DFT results

## C14 Laves phase KAu2
DFT (r2SCAN) results
absorption cross section per unit volume of a small sphere in water from 400 to 700 nm: 23 μm²/μm³
absorption cross section per unit volume of a small sphere in water from 700 to 1350 nm: 12 μm²/μm³

## Mn6FeIr [P4/mmm]
DFT (r2SCAN) results
absorption cross section per unit volume of a small sphere in water from 400 to 700 nm: 11 μm²/μm³
absorption cross section per unit volume of a small sphere in water from 700 to 1350 nm: 3.2 μm²/μm³

## Na2TeCl5 [Cmcm]
r2SCAN+rVV10 results
absorption cross section per unit volume of a small sphere in water from 400 to 700 nm: 19 μm²/μm³
absorption cross section per unit volume of a small sphere in water from 700 to 1350 nm: 5.8 μm²/μm³

## Zr3CuAu2Al3 [P-62m]
DFT (r2SCAN) results
absorption cross section per unit volume of a small sphere in water from 400 to 700 nm: 15 μm²/μm³
absorption cross section per unit volume of a small sphere in water from 700 to 1350 nm: 4.3 μm²/μm³

## Zr2IrAs [P21/m]
DFT (r2SCAN) results
absorption cross section per unit volume of a small sphere in water from 400 to 700 nm: 11 μm²/μm³
absorption cross section per unit volume of a small sphere in water from 700 to 1350 nm: 5.6 μm²/μm³

## La-Al-Sn compound La2AlSn2 [Immm]
DFT (r2SCAN) results
absorption cross section per unit volume of a small sphere in water from 400 to 700 nm: 14 μm²/μm³
absorption cross section per unit volume of a small sphere in water from 700 to 1350 nm: 4.5 μm²/μm³

## V-Mo-Cr compound VMoCr2 [P4/mmm]
DFT (r2SCAN) results
absorption cross section per unit volume of a small sphere in water from 400 to 700 nm: 7.2 μm²/μm³
absorption cross section per unit volume of a small sphere in water from 700 to 1350 nm: 4.4 μm²/μm³

## Ti-Ni-Pd compound Ti2NiPd6 [Fmmm]
DFT (r2SCAN) results
absorption cross section per unit volume of a small sphere in water from 400 to 700 nm: 9.4 μm²/μm³
absorption cross section per unit volume of a small sphere in water from 700 to 1350 nm: 3.4 μm²/μm³

## 2H-NbSe2 [P6_3/mmc]
r2SCAN+rVV10 results
absorption cross section per unit volume of a small sphere in water from 400 to 700 nm: 7.7 μm²/μm³
absorption cross section per unit volume of a small sphere in water from 700 to 1350 nm: 3.3 μm²/μm³

## TlCu2MnS4 (thallium copper manganese sulfide) [I-42m]
DFT (r2SCAN) results
absorption cross section per unit volume of a small sphere in water from 400 to 700 nm: 13 μm²/μm³
absorption cross section per unit volume of a small sphere in water from 700 to 1350 nm: 11 μm²/μm³

## Sc-Ta-Ni-Al compound ScTaNi4Al2 [P4/mmm]
DFT (r2SCAN) results
absorption cross section per unit volume of a small sphere in water from 400 to 700 nm: 13 μm²/μm³
absorption cross section per unit volume of a small sphere in water from 700 to 1350 nm: 8.7 μm²/μm³

## La-Mg-Al compound La5MgAl3 [P6_3/mcm]
DFT (r2SCAN) results
absorption cross section per unit volume of a small sphere in water from 400 to 700 nm: 19 μm²/μm³
absorption cross section per unit volume of a small sphere in water from 700 to 1350 nm: 4.5 μm²/μm³

## Sr-Au-In-Al compound SrAu4In2Al [R-3m]
DFT (r2SCAN) results
absorption cross section per unit volume of a small sphere in water from 400 to 700 nm: 12 μm²/μm³
absorption cross section per unit volume of a small sphere in water from 700 to 1350 nm: 3.4 μm²/μm³

## Ti-Fe-Pt compound TiFe4Pt [F-43m]
DFT (r2SCAN) results
absorption cross section per unit volume of a small sphere in water from 400 to 700 nm: 13 μm²/μm³
absorption cross section per unit volume of a small sphere in water from 700 to 1350 nm: 3.5 μm²/μm³

## CaFeCoC2 [I-4m2]
DFT (r2SCAN) results
absorption cross section per unit volume of a small sphere in water from 400 to 700 nm: 19 μm²/μm³
absorption cross section per unit volume of a small sphere in water from 700 to 1350 nm: 7.8 μm²/μm³

## Y-Ni-Cu compound YNiCu [Pmma]
DFT (r2SCAN) results
absorption cross section per unit volume of a small sphere in water from 400 to 700 nm: 17 μm²/μm³
absorption cross section per unit volume of a small sphere in water from 700 to 1350 nm: 5.5 μm²/μm³